According to LAK + Landauer transport, the asymmetric 26.5° grain boundary (7 -12 4)/(-13 -6 2) (Σ19) in L12 Al3Sc (remark: the same calculation in r2SCAN missed its lab check on pure metals' clean boundaries; a lower structure may exist; may depend on the cell's size) has a specific resistance of 1.81 fΩ m², a mean electron reflection probability (incident from the (7 -12 4) grain) of 50.5 %, a mean electron reflection probability (incident from the (-13 -6 2) grain) of 51.2 % and a Landauer conductance per area of 0.2804 ×10¹⁵ S/m². According to HSE06 on r2SCAN geometries, an O atom (bonded to 2 In and 2 Ga; to 1 In and 2 Ga without the defect; 2.77 Å from the defect) at interstitial H (charge -1; as H on metal; nearest metals Ga at 1.7 Å, Zn at 1.8 Å, Zn at 2.1 Å, Zn at 3.3 Å and Ga at 3.7 Å) in low-density a-InGaZnO4 (ρ = 5.53 g/cm³) (remark: such values missed their lab check; a learned potential made the glass; usually not the lowest form at this charge; includes a lasting rearrangement of the glass; the sign means little, as η is near 1) has a quadrupole coupling C_Q of ¹⁷O of 2.95 MHz. At the HSE06 + one-dimensional multiphonon theory level, interstitial Au in alpha-quartz SiO2 (P3221) (net spin 0 μB at charge +1 and 1 μB at charge 0) (remark: one charge is never the lowest (negative U); from an extrapolated curve; near or past the s-wave limit, so it only shows fast capture; such values missed their lab check badly, and real capture can be far faster) shows a direct multiphonon capture cross-section at 300 K (electron capture at charge +1) of 4e-13 cm², a direct multiphonon capture cross-section at 150 K (electron capture at charge +1) of 4.7e-13 cm², a direct multiphonon capture cross-section at 450 K (electron capture at charge +1) of 4e-13 cm², a direct multiphonon capture coefficient at 300 K (electron capture at charge +1) of 6.6e-06 cm³/s and an activation energy of the capture cross-section near 300 K (electron capture at charge +1) of 0.00 eV. According to r2SCAN ΔSCF on r2SCAN+rVV10 geometries, a Cl atom (bonded to Mo; one of 2 alike) of intact adsorbed MoOCl4 on OH-terminated amorphous HfO2 (6.7 OH nm⁻²) (coverage 0.84 per nm²) (remark: its lab check passed, but had no case like this; one small patch, and a learned potential made the glass; at best metastable, as a reacted form is lower; a bond of the surface opens; less sure, as electrons probably drifted into a level that the hole pulls down) has a core-level Cl 2p3/2 binding energy (from the vacuum level of the adsorbate-free surface, calibrated to one measured line) of 203.29 eV. At the GGA-PBEsol level, hcp Ru asymmetric 86° GB (8 -9 1 5)/(4 -3 -1 -15) with interstitial O (site ranked 2 of 143 from the most stable by a learned potential, 0.97 solute atoms per nm²) (remark: not checked against measurements) shows a segregation energy from its most stable site in bulk Ru (negative if bound) of -2.21 eV. At the r2SCAN+rVV10//rev-vdW-DF2 level, the reaction Ir(EtCp)(chd)(g) + 69/2 N2O(g) → Ir(s) + 13 CO2(g) + 69/2 N2(g) + 17/2 H2O(g) (chd: 1,3-cyclohexadiene) (remark: this method missed its lab check, putting depositions too far uphill) shows an electronic reaction energy of -85.64 eV, a reaction free energy with each gas at 1 bar (200 °C) of -102.01 eV, a reaction free energy with each gas at 1 bar (300 °C) of -105.09 eV and a reaction free energy with each gas at 1 bar (400 °C) of -108.24 eV. At the RPBE//rev-vdW-DF2 level, the reaction cyclo[C(CH2CH3)CH2CHCHCHCH]* → PhEt* + H* on Mo(111) (PhEt: ethylbenzene) shows an activation barrier from the adsorbed reactant of 0.49 eV. According to rev-vdW-DF2, chain-C6 adsorbed on Rh(111) (chain-C6: a chain of bare carbon atoms) has a shortest bond from adsorbate C to surface Rh of 1.95 Å and a longest C-C bond length within the adsorbate of 1.35 Å. According to r2SCAN+rVV10, the reaction O-H* + HfCl4 → O-HfCl3* + HCl (first ligand exchange) on hydroxylated α-Al2O3(0001), with 5.1 terminal OH and 5.1 bridging OH per nm² (1.37 nm² cell) (remark: not checked against measurements) has a reaction energy (from the separated reactants to the separated products) of -0.56 eV, a reaction energy (from the separated reactants to the adsorbed products, before desorption) of -0.83 eV and a desorption energy of the gaseous product of 0.28 eV. According to PBE0-D3(BJ) on r2SCAN+rVV10 geometries, one triplet O2 molecule in organosilicate glass (SiCOH) with CH2 as a quarter of its bridges (modelled as Si32C16O48H32) (at one cell's bottleneck, in a ring of 7 Si, 1 C and 6 O atoms, centred 2.02 Å from the nearest atom of the undisturbed glass, closest contact O to H 2.19 Å) (remark: not checked against measurements; the glass is a bond-switching model; the search can miss sites where the gas takes an electron or reacts) has a barrier to permeation (highest point of the easiest path through the glass, relative to the free gas) of 0.94 eV and a barrier to diffusion (highest point of the easiest path through the glass, relative to the lowest site) of 1.16 eV. According to r2SCAN+rVV10, bis(ethylcyclopentadienyl)ruthenium adsorbed on a full inhibitor layer of aniline (bound by aniline → C6H6N* + ½ H2; 5.4 per nm²), less one molecule per cell, on clean (111) facet of Cu (1.48 nm² cell) (remark: not checked against measurements) has a molecular adsorption energy (negative if bound) of -0.67 eV. At the DD-r2SCAN level, the (V_Si–V_Si) defect complex in diamond cubic silicon (Fd-3m) (net spin 1 μB at charge +1 and 0 μB at charge 0) (remark: may be a broken-symmetry spin state) shows a transition level above valence band (+1/0) of 0.15 eV and a transition level below conduction band (+1/0) of 1.00 eV. According to HSE, oxygen vacancy near the interface of silicon (110) with SiO2 (0.2 Å into the amorphous SiO2 from interface 1, at a site bonded to 2 Si) (remark: one site in one model; one charge is only metastable; not converged with the cell's size; this method missed its lab check) has a transition level above valence band of Si (+2/+1) of -0.09 eV, a transition level below conduction band of Si (+2/+1) of 1.21 eV, a transition level above valence band of amorphous SiO2 (+2/+1) of 3.45 eV, a transition level below conduction band of amorphous SiO2 (+2/+1) of 4.03 eV, a transition level above valence band of Si (+2/0) of -0.85 eV and a transition level below conduction band of Si (+2/0) of 1.98 eV. According to r2SCAN + Boltzmann transport with a constant relaxation time, B2 ScRu (Pm-3m) (r2SCAN structure) (remark: this method missed its lab check on Hall coefficients for a constant mean free path) has an ordinary weak-field Hall coefficient at 295 K (negative if electron-like) of 0.452 ×10⁻¹⁰ m³/C. According to RPBE//rev-vdW-DF2, the dissociation of adsorbed Ti(NH)Cl2 into adsorbed Ti(NH)Cl and Cl on the N/Ti-terminated TiN(100) surface has an activation barrier from the adsorbed reactant of 1.19 eV. According to CCSD(T)//ωB97X-D3(BJ), Ga⁻ production from gas-phase GaS by electron attachment with S atom loss (remark: not checked against measurements; an atom's spin-orbit lowering may be too small) has a thermochemical threshold energy at 0 K of 3.26 eV.